First-principles data

| Crystal | Symmetry | System | Functional | Result |
|---|---|---|---|---|
| platinum diselenide (PtSe2) | - | sheet | GFN1-xTB (tight binding) | mean in-plane Young's modulus of the sheet 46.34 N/m |
| orthorhombic Dy2Fe2Zn | Fdd2, #43 | - | PBE | volume 19.0 Å³/atom |